Computed values

Crystal  Symmetry  System  Functional  Remark  Result  measured
orthorhombic potassium titanium tungsten oxide K2TiWO6  Amm2  Cl_O defect (next to 1 W), 1 in 18  DFT-r2SCAN  -  density of states within about 0.4 eV of the Fermi level 0.034 states/eV per atom  -
trigonal Ge5Si3  P3m1  neutral V_Ge defect (site 2 of 5), 32-atom cell, Si-rich  DFT-r2SCAN  doubtful: it includes the strain energy of another functional's geometry  defect formation energy 3.64 eV  -
monoclinic MgZn3Ge4Te12  Pm  -  DFT-PBE  doubtful: it includes the strain energy of another functional's geometry  energy of formation -0.11 eV/atom  -
Ge3Si3P4As2  Cm  sheet, 2 layers  HSE06@PBE  -  computed smallest direct gap 1.760 eV  -
tetragonal gallium(III) phosphate  I-4  (100) surface plane, 7.5 Å film  HSE06@PBE  -  ionization energy 9.82 eV  -
rhombohedral lead cadmium telluride PbCdTe2  R-3m  -  PET-OMat-S (machine-learned potential)  -  lowest optical phonon at the zone centre (negative if imaginary) 30.56 cm⁻¹  -
trigonal Sn2Si6C7Ge  P3m1  -  DFT-PBE  -  density of states within about 0.4 eV of the Fermi level 0.109 states/eV per atom  -
rhombohedral indium gallium oxide In3GaO6  R3  -  HSE06@PBE  -  computed widest gap near the Fermi level 2.600 eV; computed gap between filled and empty levels 2.600 eV  -
monoclinic cobalt nickel bromide CoNiBr4  P2/m  two-dimensional crystal, 2 layers  RPBE  -  net moment 0.83 μB/atom  -
monoclinic nickel indium antimonide Ni3In2Sb2  C2/m  (001) surface plane, 5.1 Å film  DFT-PBE  -  density of states within about 0.2 eV of the Fermi level 0.525 states/eV per atom  -
In2PAs  P1  neutral In vacancy (site 3 of 6), 24-atom cell, from the pure elements  DFT-PBEsol  doubtful  defect formation energy 3.36 eV  -
monoclinic cobalt nickel silicide Co3NiSi4  P21  (001) surface plane, 8.9 Å film  DFT-r2SCAN  doubtful: it includes the strain energy of another functional's geometry  surface energy 1.57 J/m2  -
monoclinic tin niobium vanadium sulfide SnNbVS6  Cm  two-dimensional crystal, 1 layer  DFT (LDA)  doubtful  work function 6.06 eV  -
monoclinic Cu2OSe  C2  -  DFT (LDA)  -  lattice constant a 4.446 Å; lattice constant b 4.427 Å; lattice constant c 5.759 Å  -
rhombohedral In3GaP3As  R3m  neutral V_P defect (next to 4 In), 32-atom cell  DFT-PBEsol  -  mean outward shift of the defect site's first shell of neighbours -0.187 Å; largest shift of a host atom 0.403 Å  -
hexagonal barium aluminum phosphide BaAl2P2  P63/mmc  -  DFT (LDA)  -  density of states within about 0.4 eV of the Fermi level 0.118 states/eV per atom  -
rhombohedral magnesium zinc oxide MgZnO2  R-3m  (11-20) surface plane, 6.1 Å film  DFT-PBE  -  computed band gap 1.06 eV  Mg0.5Zn0.5O (alloy): band gap 4.5 eV (film, metastable solid solution)
InGaAlN3  Cm  (010) surface, 14.7 Å film  PET-MAD-S 1.6 (machine-learned potential)  -  surface energy 1.77 J/m2  -
rhombohedral In4AlP3Sb2  R3m  (010) surface plane, 6.4 Å film  DFT-PBE  -  ionization energy 4.91 eV  -
cubic dilithium oxide  Fm-3m  (111) surface plane, 13.2 Å film  DFT-r2SCAN  -  surface energy 0.66 J/m2  -
orthorhombic magnesium zinc oxide Mg3Zn2O5  Immm  (001) surface plane, 22.7 Å film  DFT-PBE  -  mean distance to the nearest neighbour 2.104 Å; distance between the film's outermost nuclei 21.00 Å; shortest distance between two atoms 2.029 Å  -
IrPt2Al4  Cm  -  DFT-PBE  -  computed band gap 0.00 eV  -
barium iridium oxide Ba2IrO4  -  thin film exposing the (001) face, about 13 Å thick (on the ordered crystal's own axes), with Sr for the outermost Ba  DFT-PBEsol  -  computed band gap 0.00 eV  -
orthorhombic iridium palladium nickel silicide Ir2PdNi3Si3  Amm2  -  DFT-PBEsol  -  volume 12.2 Å³/atom  -
TiMo  Cmmm  (010) surface, 9.2 Å film  DFT (LDA)  -  density of states within about 0.2 eV of the Fermi level 1.120 states/eV per atom  -
beta-NiMn  -  Pt_Ni defect, 1 in 16  DFT-r2SCAN  -  density of states within about 0.4 eV of the Fermi level 0.519 states/eV per atom; spin polarisation near the Fermi level -40.30 %; net spin moment of the cell 74.95 μB; largest spin moment on one atom 3.709 μB  -
antiperovskite Mn3AlN  Pm-3m  C_N defect, 25% C  DFT-PBEsol  -  lattice constant a 3.731 Å; mean distance from the doped site to its 6 nearest neighbours 1.881 Å; change in volume per atom 0.604 %  -
Pd2LiBi  Fm-3m  -  DFT-PBE  -  density of states within about 0.2 eV of the Fermi level 0.425 states/eV per atom; mean Fermi velocity 7.059 10⁵ m/s  -
PdTeSe  P3m1  (11-20) surface, 5.9 Å film  DFT-PBEsol  -  work function 4.98 eV  -
cubic bismuth silicide BiSi3  Im-3m  -  revPBE  doubtful: it includes the strain energy of another functional's geometry  energy of mixing from Si and Bi in the Pm-3m structure 341.4 meV/atom  -
monoclinic yttrium scandium indium nitride YScInN3  P2/m  -  MACE-MPA-0 (machine-learned potential)  -  shear modulus (Hill average) 99.70 GPa; Young's modulus (Hill average) 249.1 GPa; Poisson's ratio (Hill average) 0.249; longitudinal speed of sound in a polycrystal 6.987 km/s; transverse speed of sound in a polycrystal 4.038 km/s; elastic Debye temperature 565.3 K  -
trigonal CdZnSSe  P3m1  (11-20) surface plane, 4.1 Å film  PW91  doubtful: it includes the strain energy of another functional's geometry  surface energy 0.32 J/m2  -